Computed values

* the reaction Ni(Cp)* → Ni* + (Cp)* on Si-terminated NiSi2(111): r2SCAN+rVV10//rev-vdW-DF2 (remark: this method puts whole depositions too far uphill) energy change of the surface reaction, each species adsorbed on its own 0.31 eV
* scission of SiF$_3$* into SiF$_2$* and F* on the (011) face of PtSi terminated by Si (axes b < a < c): optB88-vdW//rev-vdW-DF2 (remark: not checked against measurements) energy change of the surface reaction, each species adsorbed on its own -0.09 eV
* reaction Ni(CH2CHCH)(Cp)* → Ni(Cp)* + CH2CHCH* on Ni(111): rev-vdW-DF2 (remark: this method puts whole depositions too far uphill) energy change of the surface reaction, each species adsorbed on its own 0.08 eV
* the reaction Mo(OH)Cl2* → Mo(OH)Cl* + Cl* on Mo/N-terminated β-Mo2N(001): optB88-vdW//rev-vdW-DF2 (remark: this method puts whole depositions too far uphill) energy change of the surface reaction, each species adsorbed on its own -0.21 eV
* BH$_3$ + F → BH$_2$ + HF reaction with all species adsorbed on Mo(110): optB88-vdW//rev-vdW-DF2 (remark: not checked against measurements) energy change of the surface reaction, each species adsorbed on its own 1.56 eV
* the reaction SiCl3CH2CHCH2* → SiCl2CH2CHCH2* + Cl* on Si-terminated CoSi2(111): rev-vdW-DF2 (remark: not checked against measurements) energy change of the surface reaction, each species adsorbed on its own -0.95 eV
* the reaction RhCp(CO)2* → RhCp(CO)* + CO* on Al/Rh-terminated RhAl(110): RPBE//rev-vdW-DF2 (remark: this method puts whole depositions too far uphill) energy change of the surface reaction, each species adsorbed on its own -0.80 eV
* the reaction CH2NCH* → CH2N* + CH* on Mo/Si-terminated tetragonal MoSi2(110): optB88-vdW//rev-vdW-DF2 (remark: not checked against measurements) energy change of the surface reaction, each species adsorbed on its own -1.34 eV
* SiO$_2$ with an amorphous structure, reaction Si-O + H2 → Si-H + H-O of one molecule with one Si-O bond, at one 1.62 Å bond picked for a low transition state, with the attacked Si bonded to 4 O, and the leaving O to 2 Si at an angle of 132° to the bond: r2SCAN+rVV10 (remark: this method missed its lab check on reaction energies; a learned potential made the glass) ΔE$_{rxn}$ (vs. free molecule + empty glass, negative = favourable) 0.47 eV
* reaction Ni(Me-amd)* → Ni(CH3NC(CH3)NCH2)* + H* on Ni/Si-terminated NiSi(111), Me-amd: N,N'-dimethylacetamidinate: RPBE//rev-vdW-DF2 (remark: this method puts whole depositions too far uphill) energy change of the surface reaction, each species adsorbed on its own -0.27 eV
* AlN with an amorphous structure, reaction Al-N + HBr → Al-Br + H-N of one molecule with one Al-N bond, at one 1.86 Å bond picked for a low transition state, with the attacked Al bonded to 4 N, and the leaving N to 4 Al at angles of 86°, 107° and 162° to the bond: r2SCAN on r2SCAN+rVV10 geometries (remark: the same calculation in r2SCAN+rVV10 missed its lab check on reaction energies; a learned potential made the glass; other bonds change too; the search is unsure in glasses with a metal; the molecule falls apart with no barrier; the attacked bond doesn't fully break) ΔE$_{rxn}$ (vs. free molecule + empty glass, negative = favourable) 0.55 eV
* reaction SiCl2* → SiCl* + Cl* on Si-terminated ZrSi2(021) (axes c < a < b): r2SCAN+rVV10//rev-vdW-DF2 (remark: not checked against measurements) energy change of the surface reaction, each species adsorbed on its own -0.89 eV
* CH$_2$C(O)O* → CHC(O)O* + H* on Rh(211): optB88-vdW//rev-vdW-DF2 (remark: not checked against measurements) energy change of the surface reaction, each species adsorbed on its own 0.15 eV
* the reaction SiClOC(CH3)(CHC(CH3)(O))* → acac* + SiCl* on Co/Si-terminated CoSi(100), acac: acetylacetonate: RPBE//rev-vdW-DF2 (remark: not checked against measurements) energy change of the surface reaction, each species adsorbed on its own 0.18 eV
* loss of one I atom from adsorbed AlHI$_2$ to the Al/Sc-terminated Al$_3$Sc(111) surface, leaving AlHI* and I*: optB88-vdW//rev-vdW-DF2 (remark: this method puts whole depositions too far uphill) energy change of the surface reaction, each species adsorbed on its own -0.19 eV
* anatase TiO$_2$(001) hydroxylated to 4.7 terminal OH per nm², etch step *Ti + *OH + HF(g) + H2O(g) → *Ti-F + H2O(g) + H2O(g) (HF turning OH into H2O, with H2O as the proton's relay), 1.28 nm² cell: rev-vdW-DF2//r2SCAN+rVV10 (remark: not checked against measurements; other bonds change too) energy of reaction between the separated reactants and the separated products -0.39 eV, reaction energy with products still adsorbed, relative to the separated reactants -1.29 eV, combined desorption energy of the two gas-phase products 0.90 eV
* the reaction SiH2CH3* → SiHCH3* + H* on W(110): rev-vdW-DF2 (remark: not checked against measurements) energy change of the surface reaction, each species adsorbed on its own -0.36 eV
* reaction Ru(CH3NC(CH2)NCH3)(Me-amd)(CO)2* → Ru(Me-amd)(CO)2* + CH3NC(CH2)NCH3* on Ru(10-11), Me-amd: N,N'-dimethylacetamidinate: optB88-vdW//rev-vdW-DF2 (remark: this method puts whole depositions too far uphill) energy change of the surface reaction, each species adsorbed on its own -0.87 eV
* bare Cu(111), reaction C6H6N* + H2 → aniline + H* at a full inhibitor layer of aniline (bound by aniline → C6H6N* + ½ H2; 5.4 per nm²), 1.48 nm² cell: r2SCAN+rVV10 (remark: this method missed its lab check on layers' densities and losses) ΔE$_{rxn}$ (separated reactants → adsorbed products) -0.51 eV, E(separated products) − E(separated reactants) 0.43 eV, E(separated products) − E(separated reactants), with the surface annealed 0.11 eV, energy required to desorb the gaseous product 0.94 eV
* elementary step CH$_3$N(C)CHCN(C)CH$_3$* + * → CH$_3$N(C)CHC* + CH$_3$NC* on Co(0001): RPBE//rev-vdW-DF2 (remark: not checked against measurements) energy change of the surface reaction, each species adsorbed on its own -0.32 eV
* reaction Ti(CH3)2Cp2* → Ti(CH2)(CH3)Cp2* + H* on Si-terminated C49-TiSi2(021) (axes a < c < b): RPBE//rev-vdW-DF2 (remark: this method puts whole depositions too far uphill) energy change of the surface reaction, each species adsorbed on its own -0.16 eV
* a-Al$_2$O$_3$ with an OH site density of 7.2 sites/nm², reaction [C2H5S]* + MoCl5 → Cl* + [C2H5S]MoCl4 at a full inhibitor layer of ethanethiol (bound by EtSH + OH* → C2H5S* + H2O; 4.5 per nm²), less one molecule per cell,, 1.11 nm² cell: r2SCAN+rVV10 (remark: not checked against measurements; one patch of a glass that a learned potential made; the slab has a lower form) E(separated products) − E(separated reactants) -0.90 eV
* Cu$_2$O(100) slab with 5.6 bridge-bonded OH per nm² (native Cu oxide model), reaction [C5H7O2]* + Hf(NMe2)4 → NMe2* + [C5H7O2]Hf(NMe2)3* (Hf(NMe2)4 = tetrakis(dimethylamido)hafnium) at a full inhibitor layer of acetylacetone (enol) (bound by Hacac + OH* → C5H7O2* + H2O; 2.8 per nm²), 1.43 nm² cell: HSE06-D3(BJ)//r2SCAN+rVV10 (remark: not checked against measurements; a surface atom is drawn up, over an unknown barrier; in the adsorbed product the ligand only bridges to the surface) ΔE$_{rxn}$ (separated reactants → adsorbed products) 0.24 eV
* amorphous MoO$_3$ with an OH density of 4.1 nm⁻², as a model of native Mo oxide, reaction [C6H5N]H* + MoO2Cl2 → [C6H5N]MoO2Cl* + HCl at a full inhibitor layer of aniline (bound by aniline + OH* → C6H6N* + H2O; 2.7 per nm²), less one molecule per cell,, 1.46 nm² cell: HSE06-D3(BJ)//r2SCAN+rVV10 (remark: not checked against measurements; one patch of a glass that a learned potential made) ΔE$_{rxn}$ (separated reactants → adsorbed products) 0.04 eV, E(separated products) − E(separated reactants) 0.42 eV